First-principles data

Calculations on Lu(NH3)I3 in Pm, No. 6 with r2SCAN with spin-orbit coupling yield a conduction-band-edge spin splitting calculated with r²SCAN of 3 meV, a r2SCAN share of the spin texture along one axis near the VBM of 95 %, a r2SCAN spin splitting at the valence band maximum of 1 meV, an αR (CBM, r2SCAN) of 0.04 eV Å and a valence-band-edge Rashba constant calculated with r²SCAN of 0.08 eV Å.